DFT results

AgGa2AsSe2 in I-4m2 by LDA -> isotropic shear modulus μ (Hill approximation) 25.81 GPa, E_Hill 68.79 GPa, single-crystal elastic constant C11 108.5 GPa, single-crystal elastic constant C12 35.59 GPa, single-crystal elastic constant C13 57.53 GPa, single-crystal elastic constant C33 99.33 GPa
MgWS4 in P2/c by PBEsol -> isotropic shear modulus μ (Hill approximation) 17.81 GPa, E_Hill 49.09 GPa, Poisson's ratio (Voigt–Reuss–Hill average) 0.378, polycrystalline P-wave velocity 4.419 km s⁻¹, transverse elastic wave velocity in the polycrystal 1.956 km s⁻¹, θ_D from elastic constants 242.1 K